Calculated properties

r2SCAN predicts that CaSc2Ga4 in Immm has a stiffness matrix element C11 of 56.4 GPa, a stiffness matrix element C12 of 56.6 GPa, a stiffness matrix element C13 of 52.9 GPa, a stiffness matrix element C22 of 150 GPa, a stiffness matrix element C23 of 26.9 GPa and a stiffness matrix element C33 of 165 GPa.
r2SCAN+rVV10 gives Cs3Ag2SrBr9 in P-3m1 an avg. Bader charge (Cs) of 0.87 e, an avg. Bader charge (Ag) of 0.68 e, an avg. Bader charge (Sr) of 1.54 e and an avg. Bader charge (Br) of -0.61 e.
r2SCAN+rVV10 gives Zn3In2F8 in C2/m a conduction-band mass along the layers of 0.74 m_0, an electron DOS effective mass of 1.6 m_0, a NC (300 K) of 5.1e+19 per cm³, an energy offset of the second conduction band from the first of 0.06 eV, a hole mass of 1.7 m_0 and a mh* (∥ layers) of 1.5 m_0.
r2SCAN+rVV10 gives K2Ag2NpTe4 in C2/m an electron band mass of 4.10 m_0.